First-principles data

* Ge3BrI5 in P3m1, indium at the germanium position (site 2 of 3), 16.7% In-doped: HSEsol (remark: doubtful) total spin moment ms of the cell 0.957 Bohr magnetons
* Ge3Si3N8 in Pm, aluminum at the silicon position (site 2 of 3), substituted fraction x = 1/6: GGA-PBE (remark: doubtful) total spin moment ms of the cell 0.499 Bohr magnetons, largest on-site spin moment 0.205 Bohr magnetons
* Na2SeO3 in P321, neutral vacant sodium site (site 1 of 3), cell size N_atoms = 36: vdW-DF-C09 total spin moment ms of the cell 1 Bohr magnetons, largest on-site spin moment 0.053 Bohr magnetons
* Ta2O5 in Pbam, molybdenum at the tantalum position, substituted fraction x = 1/8: GGA-PBEsol total spin moment ms of the cell 1 Bohr magnetons, largest on-site spin moment 0.639 Bohr magnetons
* Zr4Co4BiSb3 in P-43m, neutral Co interstitial, 24-atom cell: rSCAN (remark: doubtful: the moment doesn't fit the electron count, so bands are partly filled on this k-mesh) total spin moment ms of the cell 2.288 Bohr magnetons, largest on-site spin moment 1.596 Bohr magnetons
* K2Te in Immm, bismuth at the tellurium position, +1% biaxial strain in the (110) plane, 1/8 doping: vdW-DF-cx total spin moment ms of the cell 1.001 Bohr magnetons, largest on-site spin moment 0.459 Bohr magnetons
* AlCl3 in C2/m, zinc at the aluminum position, -1.5% equibiaxial strain parallel to (001), Zn doping level 25%: r2SCAN meta-GGA total spin moment ms of the cell 1 Bohr magnetons, largest on-site spin moment 0.116 Bohr magnetons
* AlInAsP in Pmm2, neutral aluminum-on-arsenic antisite defect, cell size N_atoms = 32: GGA-PBEsol (remark: doubtful) total spin moment ms of the cell 0.217 Bohr magnetons, largest on-site spin moment 0.017 Bohr magnetons
* LaYAl2O6 in R32, Zr substituting for Y, 1 in 4: r2SCAN meta-GGA total spin moment ms of the cell 0.999 Bohr magnetons, largest on-site spin moment 0.683 Bohr magnetons
* Hg2Mg2SeTe3 in Pmm2, antimony at the tellurium position (site 2 of 2), 16.7% Sb-doped: DFT-LDA (remark: doubtful) total spin moment ms of the cell 0.475 Bohr magnetons, largest on-site spin moment 0.079 Bohr magnetons
* Mg2CdHgTe4 in Pm, neutral Mg vacancy (site 1 of 2), 32-atom cell: DFT-LDA (remark: doubtful) total spin moment ms of the cell 0.001 Bohr magnetons
* MnSb2Se4 in P-1, neutral vacant manganese site (site 2 of 2), cell size N_atoms = 28: HSEsol (remark: not the ground state) total spin moment ms of the cell 13.04 Bohr magnetons, largest on-site spin moment 4.396 Bohr magnetons
* NbTaLi2O6 in R3, tungsten at the niobium position, substituted fraction x = 1/4: GGA-PBE total spin moment ms of the cell 1 Bohr magnetons, largest on-site spin moment 0.602 Bohr magnetons
* Co4NbTa in F-43m, neutral tantalum-on-cobalt antisite defect, cell size N_atoms = 24: GGA-PBEsol (remark: doubtful) total spin moment ms of the cell 0.001 Bohr magnetons, largest on-site spin moment 0.001 Bohr magnetons
* FeGa7Se8 in P3m1, near configuration: PBE+D3(BJ) (remark: doubtful: the moment doesn't fit the electron count, so bands are partly filled on this k-mesh) total spin moment ms of the cell 6.117 Bohr magnetons, largest on-site spin moment 2.615 Bohr magnetons
* YSc4N5 in C2/m, C substituting for N (next to 6 Sc), 1 in 15: AM05 (remark: doubtful) total spin moment ms of the cell 0.005 Bohr magnetons, largest on-site spin moment 0.001 Bohr magnetons
* MgCaZnO3 in P3m1, neutral Zn vacancy, 24-atom cell: PW91 total spin moment ms of the cell 2 Bohr magnetons, largest on-site spin moment 0.486 Bohr magnetons
* Na6PBi in P-6m2, neutral vacant sodium site (3-fold site), cell size N_atoms = 24: mBJ (remark: doubtful) total spin moment ms of the cell 1 Bohr magnetons
* AlInZn3O6 in R3m, neutral vacant zinc site (site 2 of 3), cell size N_atoms = 33: r2SCAN meta-GGA total spin moment ms of the cell 2 Bohr magnetons, largest on-site spin moment 0.399 Bohr magnetons
* Ga2AlAs2P in I-4m2, neutral Ga vacancy, 30-atom cell: GGA-PBE (remark: doubtful: the moment doesn't fit the electron count, so bands are partly filled on this k-mesh) total spin moment ms of the cell 1.152 Bohr magnetons, largest on-site spin moment 0.090 Bohr magnetons
* GeSi2N4 in Pm, bismuth at the germanium position (site 2 of 2), 12.5% Bi-doped: GGA-PBEsol total spin moment ms of the cell 1 Bohr magnetons, largest on-site spin moment 0.165 Bohr magnetons
* GaInSSe in P-6m2, neutral vacant gallium site, cell size N_atoms = 32: DFT-LDA (remark: doubtful) total spin moment ms of the cell 0.009 Bohr magnetons, largest on-site spin moment 0.001 Bohr magnetons
* beta-NaS, neutral sulfur-on-sodium antisite defect (site 2 of 2), cell size N_atoms = 32: r2SCAN meta-GGA total spin moment ms of the cell 1 Bohr magnetons, largest on-site spin moment 0.215 Bohr magnetons
* SnSi4C5 in P3m1, neutral Si vacancy (site 2 of 4), 30-atom cell: GGA-PBEsol (remark: doubtful: the moment doesn't fit the electron count, so bands are partly filled on this k-mesh) total spin moment ms of the cell 1.118 Bohr magnetons, largest on-site spin moment 0.240 Bohr magnetons